First-principles data

YAgSe2 (space group P-3m1), (11-20) surface, 12.1 Å film; HSE06 hybrid DFT; electron affinity χ: 3.5 eV
TlCNS (space group Pbcm), (010) surface, 16.7 Å film; DFT (PBEsol); electron affinity χ: 3.8 eV
LiTlZnSe₂ (space group C2/m), (010) facet, film thickness 4.1 Å; DFT (PBEsol); electron affinity χ: 2.8 eV
Na₄GaI₅ (space group C2/m), (110) facet, film thickness 8.6 Å; r2SCAN meta-GGA; electron affinity χ: 2.1 eV
YZnPS, two-dimensional (2D) nanosheet; DFT-LDA; electron affinity χ: 5.4 eV
TlO₄Br (space group Pnma), (001) facet, film thickness 11.4 Å; r2SCAN meta-GGA; electron affinity χ: 4.1 eV
Pt₂AgTe₃ (space group P-3m1), (0001) facet, film thickness 15.5 Å; HSE06 hybrid DFT (remark: doubtful); electron affinity χ: 4.7 eV
Bi5SbSe3Te6 (space group Cm), sheet, 1 layer; r2SCAN+D3(BJ) (remark: doubtful); electron affinity χ: 4.6 eV
CdZn₂S₃ (space group R3m), (11-20) facet, film thickness 7.8 Å; r2SCAN+D4; electron affinity χ: 3.7 eV
CaSn₂S₃ (space group I4/mmm), (110) facet, film thickness 11.4 Å; DFT (PBEsol); electron affinity χ: 3.0 eV
BaZnO₂ (barium zincate) (space group Pnma), (100) facet, film thickness 11.9 Å; HSE06 hybrid DFT; electron affinity χ: 1.5 eV
SrSbAsO₆ (space group P312), (11-20) facet, film thickness 7.7 Å; r2SCAN meta-GGA; electron affinity χ: 4.5 eV
GeSiC (space group I4₁md), (110) facet, film thickness 4.7 Å; mBEEF; electron affinity χ: 3.3 eV
EuHBr (europium hydride bromide) (space group P4/nmm), (100) facet, film thickness 6.1 Å; HSE06 hybrid DFT; electron affinity χ: 1.6 eV
BaAs₃ (space group P2₁/c), (001) facet, film thickness 8.5 Å; r2SCAN meta-GGA; electron affinity χ: 3.4 eV
BaTa₂O₆ (barium metatantalate) (space group P-31m), (11-20) facet, film thickness 10.7 Å; BLYP; electron affinity χ: 2.7 eV
Sr₂Cu₂ZnO₂Se₂ (space group I4/mmm), (100) facet, film thickness 6.0 Å; r2SCAN+D3(BJ)-ATM; electron affinity χ: 2.9 eV
GeSi₅ (space group P2/c), (010) facet, H-terminated 10.9 Å slab; DFT (PBEsol) (remark: doubtful: the cell's symmetry or starting geometry may have kept it from a lower structure); electron affinity χ: 3.8 eV
CrPS₃Te, two-dimensional (2D) nanosheet; HISS; electron affinity χ: 4.6 eV
scheelite rubidium perrhenate, (001) facet, film thickness 16.2 Å; BLYP; electron affinity χ: 3.0 eV
Sr₅N₂S₂ (space group C2/m), (110) facet, film thickness 13.4 Å; HSE06 hybrid DFT; electron affinity χ: 2.1 eV
BaCoF₆ (space group R-3m), (11-20) facet, film thickness 10.9 Å; MS0; electron affinity χ: 8.0 eV
AsSe₂ (space group C2/m), two-dimensional (2D) nanosheet, 1 monolayer; HSE06+D3; electron affinity χ: 3.9 eV
CaZnSbH (space group R3m), (11-20) facet, film thickness 8.6 Å; mBEEF; electron affinity χ: 2.9 eV